## TiF₂Cl₂ [P2/c], under an applied pressure of 4.5 GPa
r²SCAN+D3(BJ) results
frequency of the lowest Γ-point optical mode (negative values denote imaginary frequencies): 79.18 cm-1

## GeSSe [P-3m1]
optB88-vdW results
frequency of the lowest Γ-point optical mode (negative values denote imaginary frequencies): 25.66 cm-1

## Mo2PtAu [Cmmm], on the lattice of Nb2PtAu
OFR2 results
N(E) within ~0.2 eV of EF: 1.011 states/eV per atom
average Fermi velocity: 3.433 10⁵ m/s

## Ir₄GeSi [P4/mmm], keeping the Ni₄GeSi lattice
DFT (LDA) results
N(E) within ~0.2 eV of EF: 0.607 states/eV per atom

## Ba₄RhAsBrCl [P2/m], uniaxial [010] strain of +1%
DFT (PBEsol) results
cell volume per atom: 34.4 Å³/atom

## TiNbGaC [P-3m1]
hybrid DFT (HSE06) results
cell volume per atom: 13.9 Å³/atom

## Sc₆TaNbO₂ [Fm-3m]
SevenNet-0 (machine-learned potential) results
modulus of rigidity (Hill average): 74.87 GPa
Young's modulus (Voigt–Reuss–Hill average): 201.8 GPa
Γ-point frequency of the computational cell's topmost phonon branch: 447.1 cm-1
E_mix (ref. Sc₃NbO and Sc₃TaO, both Pm-3m): -2.282 meV per atom
Voigt-Reuss-Hill Poisson ratio ν_VRH: 0.348
longitudinal wave speed cL in a polycrystal: 7.748 km/s

## NbTiPd₂Cu₂Al₂ [P-4m2]
DFT (r2SCAN) results
cell volume per atom: 14.5 Å³/atom